First-principles data

r2SCAN meta-GGA gives the (10-10) surface of GeTe (P63/mmc) (18.4 Å film) a workfunction of 4.46 eV. Measurements on GeTe (R3m) find a work function of 4.8 eV (2e+20 carriers per cm³, p-type, from Al-Al2O3-GeTe junction, tunnelling).
DFT (PBEsol) predicts that the (001) facet of Bi4Ni3 (C2/m) (16.3 Å film) has a workfunction of 4.19 eV.